First-principles data

Crystal & Space group & Case & Functional & Remark & Result \\
\hline
alpha-Al2O3 & R-3c & C on Al's site next to Mg on Al's site, charge +1, spin 1/2, about C1 symmetry, nucleus: O with 4 Al at 1.84 to 1.98 Å, 2.61 Å from the atom with the most spin & DD-PBE0 on HSE06 geometries & - & isotropic ¹⁷O hyperfine coupling a -2.81 MHz; axial ¹⁷O hyperfine coupling b (A∥ = a + 2b) -3.75 MHz; quadrupole coupling eQVzz/h of ¹⁷O 2.24 MHz; net spin on the atom (in its Voronoi cell) 0.018 electrons \\
monoclinic hafnium(IV) oxide & - & titanium–lutetium complex (Ti_Hf–Lu_Hf), charge +2, spin 3/2, about C1 symmetry, nucleus: O with 3 Hf at 2.03 to 2.19 Å, 4.03 Å from the atom with the most spin & HSE & - & isotropic ¹⁷O hyperfine coupling a -5.15 MHz; axial ¹⁷O hyperfine coupling b (A∥ = a + 2b) -4.49 MHz; quadrupole coupling eQVzz/h of ¹⁷O -1.54 MHz; field-gradient asymmetry η 0.46; net spin on the atom (in its Voronoi cell) 0.086 electrons; net s spin on the atom (in its PAW sphere) 0.003 electrons \\
hafnium zirconate & Pc, no. 7 & silicon–aluminum complex (Si_Hf–Al_Hf), polar orthorhombic phase, Hf and Zr in alternate (001) planes, charge 0, spin 1/2, about C1 symmetry, nucleus: O with 1 Al at 1.83 Å and 1 Zr at 2.15 Å, with the most spin & DD-PBE0 on HSE06 geometries & a lower, rearranged state exists & isotropic ¹⁷O hyperfine coupling a -43.1 MHz; axial ¹⁷O hyperfine coupling b (A∥ = a + 2b) -107 MHz; quadrupole coupling eQVzz/h of ¹⁷O -11.2 MHz; net spin on the atom (in its Voronoi cell) 0.679 electrons \\
α-quartz SiO2 & P3221 & S on O's site next to interstitial F, charge 0, spin 1/2, about C1 symmetry, nucleus: O with 2 Si at 1.61 to 1.62 Å, 2.88 Å from the atom with the most spin & DD-PBE0 on HSE06 geometries & - & isotropic ¹⁷O hyperfine coupling a -14.2 MHz; axial ¹⁷O hyperfine coupling b (A∥ = a + 2b) -3.18 MHz; quadrupole coupling eQVzz/h of ¹⁷O -5.56 MHz; net spin on the atom (in its Voronoi cell) 0.024 electrons \\
HfSiO4 & I41/amd & Al on Si's site next to La on Hf's site, charge -1, spin 1/2, about C1 symmetry, nucleus: O with 1 Si at 1.64 Å and 2 Hf at 2.13 to 2.27 Å, 2.59 Å from the atom with the most spin & DD-PBE0 on HSE06 geometries & - & isotropic ¹⁷O hyperfine coupling a -12.7 MHz; axial ¹⁷O hyperfine coupling b (A∥ = a + 2b) -3.84 MHz; quadrupole coupling eQVzz/h of ¹⁷O 3.29 MHz; net spin on the atom (in its Voronoi cell) 0.020 electrons \\
monoclinic ZrO2 & P21/c & Ag on Zr's site, charge +2, spin 1/2, about C1 symmetry, nucleus: O with 4 Zr at 2.16 to 2.28 Å, 2.54 Å from the atom with the most spin & r2SCAN on HSE06 geometries & a lower, rearranged state exists; in a test radical the isotropic part was over 25% off the all-electron value & isotropic ¹⁷O hyperfine coupling a -7.66 MHz; axial ¹⁷O hyperfine coupling b (A∥ = a + 2b) -6.01 MHz \\